DFT results

tetragonal Pd2TbGe2 (space group I4/mmm, no. 139) was studied in DFT (r2SCAN), where its average volume per atom equals 18.2 Å3/atom.